Formula & Case & Method & Remark & Result \\
\hline
neutral Zn atom interacting with a neutral Ba atom in vacuum & lowest electronic state found, relative to the separated-atom limit & scalar-relativistic ωB97M-V & not checked against measurements & E_int at R = 0.3 Å 9905.6 eV; E_int at R = 0.35 Å 6684.1 eV; E_int at R = 0.4 Å 4676.8 eV; E_int at R = 0.45 Å 3282.1 eV; E_int at R = 0.5 Å 2357.9 eV; E_int at R = 0.6 Å 1314.9 eV \\
an isolated pair of neutral I and Hf atoms & lowest electronic state found, relative to the separate atoms & scalar-relativistic CCSD(T) & not checked against measurements; lacks spin-orbit coupling, which matters here; less sure, as one determinant describes the pair poorly & E_int at R = 2 Å 2.438 eV; E_int at R = 2.2 Å -1.433 eV; E_int at R = 2.4 Å -3.105 eV \\
neutral Y atom interacting with a neutral W atom in vacuum & lowest electronic state found, relative to the separated-atom limit & scalar-relativistic LDA & not checked against measurements; lacks spin-orbit coupling, which matters here & E_int at R = 1.8 Å -0.049 eV; E_int at R = 2 Å -2.994 eV; E_int at R = 2.2 Å -3.686 eV \\
an isolated pair of neutral O and Au atoms & lowest electronic state found, relative to the separate atoms & scalar-relativistic r²SCAN & not checked against measurements & E_int at R = 1.8 Å -2.588 eV \\
neutral Be atom interacting with a neutral Ru atom in vacuum & lowest electronic state found, relative to the separated-atom limit & scalar-relativistic LDA & not checked against measurements & E_int at R = 1.5 Å -1.040 eV; E_int at R = 1.6 Å -2.173 eV; E_int at R = 1.8 Å -3.092 eV \\
neutral Cl atom interacting with a neutral Rb atom in vacuum & lowest electronic state found, relative to the separated-atom limit & scalar-relativistic ωB97M-V & not checked against measurements & E_int at R = 1.1 Å 87.03 eV; E_int at R = 1.2 Å 58.33 eV; E_int at R = 1.3 Å 40.10 eV; E_int at R = 1.4 Å 28.70 eV; E_int at R = 1.5 Å 20.34 eV; E_int at R = 1.6 Å 13.62 eV \\
neutral Ni atom interacting with a neutral As atom in vacuum & lowest electronic state found, relative to the separated-atom limit & scalar-relativistic PBE0 & not checked against measurements & E_int at R = 0.25 Å 9511.5 eV; E_int at R = 0.3 Å 6239.4 eV; E_int at R = 0.35 Å 4188.8 eV; E_int at R = 0.4 Å 2831.7 eV; E_int at R = 0.45 Å 1984.9 eV; E_int at R = 0.5 Å 1441.0 eV \\
neutral O atom interacting with a neutral Ta atom in vacuum & lowest electronic state found, relative to the separated-atom limit & scalar-relativistic ωB97M-V & not checked against measurements; lacks spin-orbit coupling, which matters here & E_int at R = 0.8 Å 143.6 eV; E_int at R = 0.9 Å 79.99 eV; E_int at R = 1 Å 43.84 eV; E_int at R = 1.1 Å 22.23 eV; E_int at R = 1.2 Å 8.896 eV; E_int at R = 1.3 Å 0.773 eV \\
an isolated pair of neutral Na and Ag atoms & lowest electronic state found, relative to the separate atoms & scalar-relativistic r²SCAN & not checked against measurements & E_int at R = 1.8 Å 1.667 eV; E_int at R = 2 Å -0.163 eV; E_int at R = 2.2 Å -1.024 eV \\
neutral Ti atom interacting with a neutral Mo atom in vacuum & lowest electronic state found, relative to the separated-atom limit & scalar-relativistic LDA & not checked against measurements & E_int at R = 2 Å -5.107 eV \\
an isolated pair of neutral Na and Bi atoms & lowest electronic state found, relative to the separate atoms & scalar-relativistic LDA & not checked against measurements; lacks spin-orbit coupling, which matters here & E_int at R = 0.9 Å 187.3 eV; E_int at R = 1 Å 119.3 eV; E_int at R = 1.1 Å 76.70 eV; E_int at R = 1.2 Å 50.06 eV; E_int at R = 1.3 Å 33.26 eV; E_int at R = 1.4 Å 22.47 eV \\
an isolated pair of neutral Ar and Sc atoms & lowest electronic state found, relative to the separate atoms & scalar-relativistic PBE0 & not checked against measurements & E_int at R = 0.2 Å 7385.2 eV; E_int at R = 0.25 Å 4761.1 eV; E_int at R = 0.3 Å 3161.5 eV; E_int at R = 0.35 Å 2164.6 eV; E_int at R = 0.4 Å 1539.8 eV; E_int at R = 0.45 Å 1130.6 eV \\